Computed values

Q: What does DFT-PBEsol give for trigonal Co₂Rh₇ [P3̄1m] (remark: not the ground state)?
A: The ΔHf is 0.06 eV/atom.

Q: What does vdW-DF-cx give for the neutral Mg vacancy (next to 4 Mg and 12 Zn) in trigonal Zn₈RuMg₃ [P3m1] (calculated in a cell of 36 atoms)?
A: The density of states N(E) averaged over approximately EF ± 0.4 eV is 0.275 states/eV per atom.

Q: What does DFT-PBEsol give for orthorhombic MoTa₂N₃ [Pmc2₁]?
A: The K0 is 321 GPa.

Q: What does DFT (LDA) give for an Al-on-Zn substitution in cubic Zn₄ScCa [F4̄3m] (1/16 substitution)?
A: The density of states N(E) averaged over approximately EF ± 0.4 eV is 0.593 states/eV per atom.

Q: What does r2SCAN+D3(BJ) give for Sc3Zn2Ga [P-3m1]?
A: The density of states N(E) averaged over approximately EF ± 0.4 eV is 0.628 states/eV per atom.

Task: estimate the DFT (LDA) result for a Zn-on-Si substitution in tetragonal AlNaSi [P4/nmm] (1/8 substitution).
Answer: density of states N(E) averaged over approximately EF ± 0.4 eV 0.233 states/eV per atom

Task: estimate the DFT-PBEsol result for Rh2O3(II)-type gallium oxide.
Answer: ΔHf -1.88 eV/atom
Measurements on Ga2O3 (β, C2/m) find a formation enthalpy of -260.3 kcal/mol, or -2.258 eV/atom (298 K).

Task: estimate the HSE12 result for a (001) film of ZrTiSn (about 8 Å thick (on the ordered crystal's own axes)).
Answer: computed bandgap energy 0.00 eV

Q: What does DFT-PBEsol give for a neutral Rh-on-Yb antisite in YbRh2 [Fd-3m] (24-atom cell, Yb-rich) (remark: doubtful)?
A: The formation energy E_f is 3.72 eV.

Task: estimate the hybrid DFT (HSE06) result for the (101) face of tetragonal Zn₄CuHf₅ [P4/mmm] (slab thickness = 9.5 Å).
Answer: workfunction 4.01 eV

Q: What does HISS give for Sn substituting for Hg in HgTe [P3221] (1 in 12)?
A: The computed largest gap near EF is 1.218 eV and the computed energy gap between occupied and unoccupied states is 1.218 eV.
In experiments on undoped HgTe (F-43m), the band gap is 0.0 eV (300 K).

Q: What does DFT (r2SCAN) give for rhombohedral ScLaP₂ [R3̄m] (remark: doubtful: it includes the strain energy of another functional's geometry)?
A: The ΔHf is -1.69 eV/atom.

Task: estimate the SevenNet-l3i5 (machine-learned potential) result for a Sr-on-La substitution (next to 6 La and 6 Sc) in rhombohedral ScLa₂ [R32] (1/16 substitution).
Answer: energy of substitution 0.61 eV

Q: What does HSE06@PBE give for the (100) face of orthorhombic Zn₃SSeTe [Imm2] (slab thickness = 6.1 Å)?
A: The computed bandgap energy is 2.40 eV.

Q: What does r2SCAN+SOC give for tetragonal Zn₂HgMg₂Se₅ [I4̄m2] (remark: doubtful: it includes the strain energy of another functional's geometry)?
A: The ΔHf is -0.97 eV/atom.

Task: estimate the r2SCAN+D3(BJ) result for rhombohedral Al₂GaSc₂N₅ [R3̄m].
Answer: ΔHf -1.49 eV/atom